Q: What does r²SCAN with HSE06 band edges give for the H vacancy in NaLiB₂N₂H₁₀ in P1̄, no. 2 (Wyckoff 2i, x = 0.47, y = 0.59, z = 0.62, at equilibrium with the decomposition phases) (remark: further charges may be stable)?
A: The formation energy in the +1 charge state with the Fermi level at the valence band maximum is -1.78 eV, the formation energy in the 0 charge state with the Fermi level at the valence band maximum is 1.71 eV and the formation energy in the -1 charge state with the Fermi level at the valence band maximum is 6.74 eV.